Calculated properties

Formula & Space group & System & Functional & Result \\
\hline
Ti2W7 & P-3m1 & - & DFT (r2SCAN) & a 4.478 angstrom; cell length c 8.190 angstrom \\
Cs2LiMnO4 & Cmc2_1 & Re_Mn, 1/4 substitution & hybrid DFT (HSE06) & a 5.936 angstrom; lattice constant b 12.48 angstrom; cell length c 8.320 angstrom; ⟨d_NN⟩ (dopant site, 4-fold coordination) 1.806 angstrom; relative change in volume per atom 2.059 % \\
FeCo2 & P21/m & - & DFT (PBEsol) & a 2.434 angstrom; lattice constant b 3.915 angstrom; cell length c 6.449 angstrom; density ρ 9.560 g/cc; avg. NN distance r_NN 2.408 angstrom; mean Fe–neighbor distance (12 nearest neighbors) 2.424 angstrom \\
BaCoGa6 & P4/mmm & Ru substituting for Co, 1 in 4 & DFT (r2SCAN) & a 4.334 angstrom; ⟨d_NN⟩ (dopant site, 8-fold coordination) 2.584 angstrom; relative change in volume per atom 1.290 % \\